Computed values

Au4Si (Im-3m, cubic) by PET-MAD-S 1.6 (machine-learned potential) -> ΔEf 0.01 eV per atom
AuAgCs3Cl2Br3 (I4mm, tetragonal) by MACE-MPA-0 (machine-learned potential) -> ΔEf -1.28 eV per atom
Ca3BBiO3 (P63/mmc, hexagonal) by r²SCAN -> ΔEf -2.55 eV per atom
Hg2BeMgS4 (I-42m, tetragonal) by DFT-LDA -> ΔEf -0.77 eV per atom
MgCd2S3 (P63mc, hexagonal) by HSE (remark: doubtful: it includes the strain energy of another functional's geometry) -> ΔEf -1.01 eV per atom
BiLi4K2As (Pmm2, orthorhombic) by GGA-PBEsol -> ΔEf -0.53 eV per atom
PdTi6As2 (P-62m, hexagonal) by r²SCAN -> ΔEf -0.73 eV per atom
In2Co6CN (Fm-3m, cubic) by GAM -> ΔEf 0.25 eV per atom
HfAuPtZn (F-43m) by MACE-MPA-0 (machine-learned potential) -> ΔEf -0.64 eV per atom
RuBaAs (P4/nmm, tetragonal) by mBEEF -> ΔEf -0.79 eV per atom
Ga5PAs4 (I-4) by GGA-PBEsol -> ΔEf -0.33 eV per atom
ZnSnMg4O6 (C2/m, monoclinic) by r²SCAN -> ΔEf -2.23 eV per atom
Pt2MoW (P4/mmm, tetragonal) by RPA@r2SCAN -> ΔEf -0.24 eV per atom
B3GaN4 (P3m1) by DFT-LDA -> ΔEf -1.08 eV per atom
Ga3ScO6 (R-3) by r²SCAN -> ΔEf -2.38 eV per atom
SnPbK2Sb2 (P3m1, trigonal) by DFT-LDA -> ΔEf -0.35 eV per atom